- Al₅Au₃Sc₂ in Cmc2₁, element: Al: r²SCAN, harmonic one-dimensional root-mean-square displacement of aluminum at 298 K from r2SCAN 0.087 angstrom